DFT results

We ran HSE06 on TaNbRh2Pt2Zn2 (C222) and found that its bulk modulus is 237 GPa. We ran r2SCAN on TiAlC2 (P4/mmm) and found that its bulk modulus is 227 GPa. When InAl₂SeS₂ (C2/m) is calculated with HSE06+D3(BJ), the bulk modulus is 32 GPa. We ran PBEsol on Cd2AgAlTe4 (I-42m) and found that its bulk modulus is 45 GPa. When Mg₂ZrIn (P4/mmm) is calculated with HSE06, the bulk modulus is 71 GPa. We ran PBEsol on Ta₂Nb₃W (Cmmm) and found that its bulk modulus is 210 GPa. When TiZn2Sb (P4/mmm) is calculated with PET-OMAD-S (machine-learned potential), the bulk modulus is 98 GPa. When Rh₃Ga (Pm3̄m) is calculated with LDA, the bulk modulus is 261 GPa. We ran LDA on BiSb₇ (R3m) and found that its bulk modulus is 44 GPa. When Al₅As₃Sb₂ (R3m) is calculated with PBEsol, the bulk modulus is 63 GPa. We ran PET-OMAD-S (machine-learned potential) on YInSe₂ (R3m) and found that its bulk modulus is 39 GPa. When Cd₂HgZn₂S₅ (R3m) is calculated with PET-OMAD-S+D3(BJ) (machine-learned potential), the bulk modulus is 69 GPa. We ran PET-OMAD-S (machine-learned potential) on Ca₂Zn₄Al₃Ga (C222) and found that its bulk modulus is 63 GPa. When LiSn₂Cl₅ (P1) is calculated with HSE06, the bulk modulus is 5 GPa. When Cu₂Ga₂SeTe₃ (C2) is calculated with PBEsol, the bulk modulus is 59 GPa. We ran rVV10 on Ni5PTe2 (I4/mmm) and found that its bulk modulus is 47 GPa. We ran SevenNet-l3i5 (machine-learned potential) on TaV₂C₂ (Immm) and found that its bulk modulus is 254 GPa. We ran PBEsol on SiSn₃O₈ (C2/m) and found that its bulk modulus is 206 GPa. We ran GFN1-xTB (tight binding) on Sn₃GeSi (R3m) and found that its bulk modulus is 64 GPa. We ran HSE06 on ScInOSe₂ (P4/nmm) and found that its bulk modulus is 37 GPa. When TiIrAl₃ (P3m1) is calculated with PBEsol, the bulk modulus is 137 GPa. When Li₂PdAl (F4̄3m) is calculated with PET-OMAD-S (machine-learned potential), the bulk modulus is 71 GPa. When GaIn4N5 (Imm2) is calculated with PBEsol, the bulk modulus is 143 GPa. When CsRbIn₂Br₆ (Cm) is calculated with PBEsol, the bulk modulus is 6 GPa. When BaYPd₂Ga₂ (P3̄m1) is calculated with PET-MAD-S 1.6 (machine-learned potential), the bulk modulus is 63 GPa. We ran PET-OMat-S (machine-learned potential) on MoV (Pm-3m) and found that its bulk modulus is 218 GPa. We ran PET-OMat-S+D3(BJ) (machine-learned potential) on Rb2HfCl4Br2 (I4/m) and found that its bulk modulus is 13 GPa. When Cs₄SSe (P4/mmm) is calculated with PET-OMat-S (machine-learned potential), the bulk modulus is 13 GPa. We ran PBEsol on FeRhAl₂ (P4/mmm) and found that its bulk modulus is 203 GPa. We ran SevenNet-0 (machine-learned potential) on Sc₃Ti₃Ru₂Al₄ (I4/mmm) and found that its bulk modulus is 107 GPa. When Sn₄Si₃Ge (Cm) is calculated with PBEsol, the bulk modulus is 59 GPa. We ran PET-OMAD-S (machine-learned potential) on WGeO₄ (I4₁md) and found that its bulk modulus is 135 GPa.